First-principles data

When a C atom (in C4H12N2Sn; bonded to 3 H and N; one of 4 alike) of reacted Sn(NMe2)4 (split into C4H12N2Sn (on Mo) and 2 × C2H6N (on Mo)) on bare Mo(110) (coverage 0.89 per nm²) is calculated with r2SCAN ΔSCF on r2SCAN+rVV10 geometries (remark: not checked against measurements; other products may be lower), the ΔE$_{initial}$(C 1s) relative to C bonded to 3 H and N in Sn(NMe₂)₄(g), after adding the work function Φ of the adsorbate-free surface is 1.37 eV.
We ran r2SCAN ΔSCF on r2SCAN+rVV10 geometries on a C atom (bonded to 3 H and Si; one of 3 alike) of intact adsorbed SiMe3Cl on Ru(0001), with a quarter layer of O in hcp hollows (2×2) (coverage 0.99 per nm²) (remark: not checked against measurements; at best metastable, as a reacted form is lower) and found that its initial-state part of the C 1s shift (relative to C bonded to 3 H and Si in gaseous SiMe3Cl, after adding the adsorbate-free surface's work function) is 1.00 eV.
When a C atom (in C3H5O2; bonded to 2 O and C) of reacted EtCOOH (split into C3H5O2 (on Al) and H (on O)) on pristine α-Al$_2$O$_3$(0001) (adsorbate coverage of 0.73 per nm²) is calculated with r2SCAN ΔSCF on r2SCAN+rVV10 geometries (remark: not checked against measurements; other products may be lower), the initial-state part of the C 1s shift (relative to C bonded to 2 O and C in gaseous EtCOOH) is 0.19 eV.
We ran r2SCAN ΔSCF on r2SCAN+rVV10 geometries on a C atom (bonded to O and Mo; one of 6 alike) of intact adsorbed Mo(CO)6 on hydroxylated monoclinic ZrO$_2$($\bar{1}$11) surface (4.5 bridging OH/nm²) (adsorbate coverage of 0.75 per nm²) (remark: not checked against measurements) and found that its initial-state part of the C 1s shift (relative to C bonded to O and Mo in gaseous hexacarbonylmolybdenum) is 0.30 eV.
We ran r2SCAN ΔSCF on r2SCAN+rVV10 geometries on a C atom (in CHO2; bonded to H and 2 O) of reacted HCOOH (split into CHO2 (on Zn) and H (on O)) on fluorinated wurtzite ZnO(10-10), with 11.9 F per nm² (coverage 0.75 per nm²) (remark: not checked against measurements; the surface is metastable, as it has a lower form; other products may be lower) and found that its initial-state part of the C 1s shift (relative to C bonded to H and 2 O in gaseous HCOOH) is 1.46 eV.
We ran r2SCAN ΔSCF on r2SCAN+rVV10 geometries on a C atom (bonded to H, 2 C and Hf; one of 5 alike) of intact adsorbed HfCp(NMe2)3 on distorted, bare (100) slab of cubic TaN (adsorbate coverage of 0.65 per nm²) (remark: not checked against measurements; the thin slab distorts; the surface is metastable, as it has a lower form; the slab is probably too thin, so it may be 0.4 eV off; a bond of the surface opens) and found that its initial-state part of the C 1s shift (relative to C bonded to H, 2 C and Hf in gaseous HfCp(NMe2)3, after adding the adsorbate-free surface's work function) is 0.32 eV.
We ran r2SCAN ΔSCF on r2SCAN+rVV10 geometries on a C atom (in C3H8N; bonded to 3 H and C) of the adsorbed product of the step Hf(NEtMe)4 → Hf(NEtMe)3* + NEtMe* on bare TiN(100) (coverage 0.86 per nm²) (remark: not checked against measurements; the product may have lower forms) and found that its initial-state part of the C 1s shift (relative to C bonded to 3 H and C in gaseous Hf(NEtMe)4, after adding the adsorbate-free surface's work function) is 0.46 eV.
When a C atom (bonded to H, C and N; one of 2 alike) of intact adsorbed 1,3-dimethylimidazol-2-ylidene on clean Cu(111) (adsorbate coverage of 1.14 per nm²) is calculated with r2SCAN ΔSCF on r2SCAN+rVV10 geometries (remark: not checked against measurements), the initial-state part of the C 1s shift (relative to C bonded to H, C and N in gaseous IMe, after adding the adsorbate-free surface's work function) is 2.12 eV.
We ran r2SCAN ΔSCF on r2SCAN+rVV10 geometries on a C atom (in C4H13NSi2; bonded to 3 H and Si; one of 4 alike) of reacted SiMe3(NHSiMe3) (split into C4H13NSi2 (on Ir) and 2 × CH3 (on Ir)) on clean Ir(111) (adsorbate coverage of 0.98 per nm²) (remark: not checked against measurements; other products may be lower) and found that its initial-state part of the C 1s shift (relative to C bonded to 3 H and Si in gaseous SiMe3(NHSiMe3), after adding the adsorbate-free surface's work function) is 1.80 eV.
We ran r2SCAN ΔSCF on r2SCAN+rVV10 geometries on a C atom (in C2H5Al; bonded to 2 H, C and Al) of reacted AlEt3 (split into C2H5Al (on W) and 2 × C2H5 (on W)) on clean W(110) (adsorbate coverage of 0.88 per nm²) (remark: not checked against measurements; other products may be lower) and found that its initial-state part of the C 1s shift (relative to C bonded to 2 H, C and Al in gaseous AlEt3, after adding the adsorbate-free surface's work function) is 1.18 eV.
We ran r2SCAN ΔSCF on r2SCAN+rVV10 geometries on a C atom (in C4F6, which has no bond to the surface; bonded to F and 2 C; one of 2 alike) of reacted octafluorocyclobutane (split into C4F6 (with no bond to the surface) and 2 × F (on Si)) on bare Si(100) in the p(2×2) buckled-dimer reconstruction (adsorbate coverage of 0.85 per nm²) (remark: not checked against measurements; other products may be lower) and found that its initial-state part of the C 1s shift (relative to C bonded to 2 F and 2 C in gaseous C4F8) is -1.90 eV.
We ran r2SCAN ΔSCF on r2SCAN+rVV10 geometries on a C atom (in CO; bonded to O, and to Ge of the surface) of reacted Mo(CO)6 (split into C5MoO5 (on Ge) and CO (on Ge)) on bare Ge(100) in the p(2×2) buckled-dimer reconstruction (adsorbate coverage of 0.78 per nm²) (remark: not checked against measurements; other products may be lower) and found that its initial-state part of the C 1s shift (relative to C bonded to O and Mo in gaseous hexacarbonylmolybdenum) is 1.07 eV.